Computed values

MoPI (P63mc), sheet, 4 layers
functional: LDA (VWN)
calculated VBM–CBM gap: 0.00 eV

CoNi3Si4 (P2_1/m, No. 11), (0 0 1)-oriented surface, 7.7 Å thick layer
functional: vdW-DF-cx
remark: doubtful: it includes the strain energy of another functional's geometry
specific surface energy: 2.33 J m-2

WSiC2 (R3m, No. 160), (11-20)-oriented surface, 9.3 Å thick layer
functional: GGA-PBEsol
DOS within ~0.2 eV of E_F: 0.392 states/eV per atom

Ta (tantalum metal), thin film exposing the (001) face, thickness ≈ 10 Å, W substituted for the outermost Ta
functional: optB86b-vdW
DOS within ~0.2 eV of E_F: 1.447 states/eV per atom

NbW3Se8 (Pmm2, No. 25)
functional: r2SCAN+rVV10
DOS within ~0.4 eV of E_F: 0.239 states/eV per atom

rhombohedral indium sesquioxide, W-for-In substitution (W_In), site fraction 1/12
functional: PET-OMAD-S (machine-learned potential)
substitution energy: 1.21 eV

Hf3Sb (P6_3/mmc, No. 194)
functional: GGA-PBE
ΔH_f: -0.22 eV/atom

chalcopyrite-type zinc silicon phosphide, (1 1 0)-oriented surface, 13.4 Å thick layer
functional: PW91
electron affinity χ: 4.69 eV